Within LAK on r²SCAN geometries, an In atom (bonded to 6 O at 2.11 to 2.45 Å) in non-crystalline In-Ga oxide of metal composition In:Ga = 3:1 (defect-free, quenched sample 6) (remark: such values missed their lab check, which had only other elements; a learned potential made the glass) is found to have a C_Q (e²qQ/h) of ¹¹⁵In of 190 MHz.
Within LAK on r²SCAN geometries, an In atom (with a share of the trapped electrons; neighbours O at 2.06, 2.09 and 2.15 Å; nearest metal In at 2.92 Å; 1.46 Å from the defect) at an O vacancy (charge 0; the missing O was bonded to 3 In and 1 Ga; nearest metals In at 1.5 Å, Ga at 1.8 Å, In at 2.3 Å, In at 2.4 Å and Zn at 3.0 Å) in a-InGaZnO (In:Ga:Zn = 3:1:2) (remark: such values missed their lab check, which had only other elements; a learned potential made the glass; it may ionize in a larger cell) is found to have a C_Q (e²qQ/h) of ¹¹⁵In of 200 MHz and a η (EFG) of 0.46.
Within LAK on r²SCAN geometries, an In atom (bonded to 6 O at 2.10 to 2.43 Å) in a-InGaZnO (In:Ga:Zn = 3:2:1) (defect-free, quenched sample 7) (remark: such values missed their lab check, which had only other elements; a learned potential made the glass) is found to have a C_Q (e²qQ/h) of ¹¹⁵In of 288 MHz.
An In atom (bonded to 6 O; 2.75 Å from the defect) at interstitial H (charge +1; as a hydroxyl; nearest metals In at 2.4 Å, In at 2.7 Å, In at 2.8 Å, In at 2.9 Å and In at 3.7 Å) in am-In2O3 was studied in HSE06 on r²SCAN geometries (remark: such values missed their lab check, which had only other elements; a learned potential made the glass), where its C_Q (e²qQ/h) of ¹¹⁵In equals 188 MHz.
An In atom (bonded to 6 O; 3.76 Å from the defect) at an O vacancy holding one H (charge +1; as H on metal; the missing O was bonded to 3 In; nearest metals In at 2.1 Å, In at 2.2 Å, In at 2.5 Å, Zn at 3.1 Å and Zn at 3.1 Å) in non-crystalline In-Zn oxide of metal composition In:Zn = 2:1 was studied in HSE06 on r²SCAN geometries (remark: such values missed their lab check, which had only other elements; a learned potential made the glass), where its C_Q (e²qQ/h) of ¹¹⁵In equals 212 MHz.
Within LAK on r²SCAN geometries, an In atom (bonded to 6 O at 2.14 to 2.29 Å) in amorphous In-Ga-Zn oxide (In:Ga:Zn = 5:1:3) (defect-free, quenched sample 6) (remark: such values missed their lab check, which had only other elements; a learned potential made the glass) is found to have a C_Q (e²qQ/h) of ¹¹⁵In of -137 MHz.
Within LAK on r²SCAN geometries, an In atom (neighbours O at 2.11, 2.21, 2.22 and 2.23 Å; H at 1.80 Å; nearest metal In at 3.29 Å; 1.8 Å from the defect) at interstitial H (charge -1; as H on metal; nearest metals In at 1.8 Å, In at 3.1 Å, In at 3.4 Å, In at 3.5 Å and In at 3.5 Å) in a-InGaZnO (In:Ga:Zn = 4:1:1) (remark: such values missed their lab check, which had only other elements; a learned potential made the glass; usually not the lowest form at this charge) is found to have a C_Q (e²qQ/h) of ¹¹⁵In of -166 MHz and a η (EFG) of 0.13.
Within LAK on r²SCAN geometries, an In atom (bonded to 5 O; 2.69 Å from the defect) at an O vacancy holding two H (charge +2; as one H on metal and a hydroxyl; the missing O was bonded to 4 In; nearest metals In at 2.1 Å, In at 2.2 Å, In at 2.5 Å, In at 2.6 Å and Ga at 3.6 Å) in non-crystalline In-Ga oxide of metal composition In:Ga = 2:1 (remark: such values missed their lab check, which had only other elements; a learned potential made the glass) is found to have a C_Q (e²qQ/h) of ¹¹⁵In of -164 MHz.
Within r²SCAN with semicore states, an In atom (bonded to 5 O at 2.04 to 2.27 Å) in a-InGaZnO (In:Ga:Zn = 1:4:1) (defect-free, quenched sample 7) (remark: such values missed their lab check, which had only other elements; a learned potential made the glass; the sign means little, as η is near 1) is found to have a C_Q (e²qQ/h) of ¹¹⁵In of -109 MHz.
Within LAK on r²SCAN geometries, an In atom (bonded to 5 O; 2.46 Å from the defect) at two interstitial H from a split H2 (charge 0; as one H on metal and a hydroxyl; the metals nearest to either H are In at 1.9 Å, In at 2.0 Å, In at 2.5 Å, In at 2.6 Å and In at 2.7 Å) in amorphous In-Ga-Zn oxide (In:Ga:Zn = 10:1:1) (remark: such values missed their lab check, which had only other elements; a learned potential made the glass; the sign means little, as η is near 1) is found to have a C_Q (e²qQ/h) of ¹¹⁵In of 192 MHz.
An In atom (bonded to 6 O at 2.16 to 2.26 Å) in a-InGaZnO (In:Ga:Zn = 1:3:2) (defect-free, quenched sample 8) was studied in LAK on r²SCAN geometries (remark: such values missed their lab check, which had only other elements; a learned potential made the glass), where its C_Q (e²qQ/h) of ¹¹⁵In equals -64 MHz.
An In atom (bonded to 5 O; 3.38 Å from the defect) at interstitial H (charge -1; as a hydroxyl; nearest metals Ga at 2.4 Å, Ga at 2.4 Å, In at 2.8 Å, Ga at 2.9 Å and Ga at 3.0 Å) in a-InGaZnO (In:Ga:Zn = 1:2:1) was studied in LAK on r²SCAN geometries (remark: such values missed their lab check, which had only other elements; a learned potential made the glass; it may ionize in a larger cell; metals trap two of the electrons, and in HSE06 such forms are almost never as stable as charge +1; includes a lasting rearrangement of the glass), where its C_Q (e²qQ/h) of ¹¹⁵In equals -295 MHz.
An In atom (bonded to 6 O; 2.88 Å from the defect) at interstitial H (charge +1; as a hydroxyl; nearest metals In at 2.6 Å, In at 2.8 Å, In at 2.9 Å, In at 2.9 Å and In at 3.1 Å) in non-crystalline In-Zn oxide of metal composition In:Zn = 5:1 was studied in LAK on r²SCAN geometries (remark: such values missed their lab check, which had only other elements; a learned potential made the glass), where its C_Q (e²qQ/h) of ¹¹⁵In equals 135 MHz.
Within HSE06 on r²SCAN geometries, an In atom (bonded to 5 O; 3.08 Å from the defect) (the higher in coupling of 2 such) at an O vacancy with one H 3.6 Å away (charge -1; as H on metal; the missing O was bonded to 1 In, 2 Ga and 1 Zn; the metals nearest to the vacant site are Ga at 1.3 Å, In at 1.7 Å, Zn at 2.7 Å, Ga at 3.1 Å and Zn at 3.3 Å) in amorphous In-Ga-Zn oxide (In:Ga:Zn = 2:1:3) (remark: such values missed their lab check, which had only other elements; a learned potential made the glass; metals trap two of the electrons, and in HSE06 such forms are almost never as stable as charge +1) is found to have a C_Q (e²qQ/h) of ¹¹⁵In of 199 MHz.
Within LAK on r²SCAN geometries, an In atom (bonded to 6 O at 2.01 to 2.52 Å) in amorphous In-Ga oxide (In:Ga = 1:5) (defect-free, quenched sample 3) (remark: such values missed their lab check, which had only other elements; a learned potential made the glass) is found to have a C_Q (e²qQ/h) of ¹¹⁵In of -377 MHz.
Within HSE06 on r²SCAN geometries, an In atom (bonded to 5 O; 2.40 Å from the defect) at interstitial H (charge -1; as a hydroxyl; nearest metals In at 2.4 Å, In at 2.6 Å, Zn at 2.6 Å, Zn at 2.8 Å and Ga at 2.9 Å) in amorphous InGaZnO4 cooled from the melt at 270 K/ps (remark: such values missed their lab check, which had only other elements; a learned potential made the glass; it may ionize in a larger cell; metals trap two of the electrons, and in HSE06 such forms are almost never as stable as charge +1; includes a lasting rearrangement of the glass) is found to have a C_Q (e²qQ/h) of ¹¹⁵In of -201 MHz.